Simulation summary

orthorhombic WHf3N6 [Cmc21] / r2SCAN meta-GGA / V/N 12.2 Å³ per atom
orthorhombic Cu4NiP2 [Pbcm] / r2SCAN+rVV10 / calculated energy band gap 0.00 eV
IrSiO4 [P21] / r2SCAN meta-GGA / net magnetic moment μ 0.00 μB per atom
trigonal MnSr3Ge4As2 [P-3m1] / r2SCAN meta-GGA / bulk modulus B0 50 GPa
rhombohedral Co2La2S5 [R-3m] / r2SCAN+rVV10 / density ρ 4.16 g/cm3 / formation energy with respect to competing phases 268 meV per atom / crystal binding energy relative to isolated atoms 5.12 eV atom⁻¹
ScTeI7 [P63/mmc] / r2SCAN+rVV10 / density ρ 4.46 g/cm3 / formation energy with respect to competing phases 180 meV per atom / crystal binding energy relative to isolated atoms 2.41 eV atom⁻¹ / N(EF) 0.26 per eV per atom
Li4FeRh5O11 [P63/mmc] / r2SCAN+U / V/N 9.8 Å³ per atom
tetragonal Sc2B3 [I4/mmm] / r2SCAN meta-GGA / heat of formation -0.24 eV atom⁻¹
(0001) hexagonal Co7Mg2Sc10B16 surface [P6/mmm] / r2SCAN meta-GGA / specific surface energy 1.81 J/m2
rhombohedral Sn2Te2S [R-3m] / rev-vdW-DF2 / net magnetic moment μ 0.00 μB per atom
monoclinic Mo5Si2 [Pm] / r2SCAN meta-GGA / heat of formation -0.31 eV atom⁻¹
Cu8Si [Fm-3m] / r2SCAN meta-GGA / calculated energy band gap 0.00 eV